First-principles data

GW (G0W0 from PBE) run on 4H-germanium carbide, +2% biaxial strain in the (0001) plane finished: computed minimum vertical band gap = 3.423 eV
hybrid DFT (HSE06) run on LaLuAl2O6 (R32) finished: computed minimum vertical band gap = 6.654 eV
DFT (LDA) run on 3R-molybdenum disulphide (R3m, No. 160), -0.75% biaxial strain in the (0001) plane finished: computed minimum vertical band gap = 1.872 eV
DFT (r2SCAN) run on beta-quartz GeO2 (P6222) finished: computed minimum vertical band gap = 3.965 eV; vs expt.: GeO2 (rutile, P42/mnm): optical gap 5.35 eV (direct-allowed transition)